DFT results

## K3VO4 (tripotassium orthovanadate) [I-42m]
HISS results
calculated VBM–CBM gap: 5.94 eV